Compound & Space group & Case & Functional & Result \\
\hline
HfTiGe & P31m & neutral Ti vacancy, 27-atom cell & SCAN+rVV10 & density of states N(E) averaged over approximately E$_{F}$ ± 0.4 eV 0.744 states/eV per atom \\
orthorhombic LaIrPtGa$_{2}$ & Cmme, #67 & - & AM05 & density of states N(E) averaged over approximately E$_{F}$ ± 0.4 eV 0.516 states/eV per atom \\
tetragonal BaScP & P4/nmm, #129 & - & LDA & density of states N(E) averaged over approximately E$_{F}$ ± 0.4 eV 1.098 states/eV per atom \\
orthorhombic Ni$_{2}$PO$_{5}$ & Fddd, #70 & substitutional S on the P site, on 1 of 4 sublattice sites & vdW-DF-cx & density of states N(E) averaged over approximately E$_{F}$ ± 0.4 eV 0.233 states/eV per atom; net spin magnetization integrated over the cell 0.001 Bohr magnetons; largest atomic spin magnetic moment 1.288 Bohr magnetons \\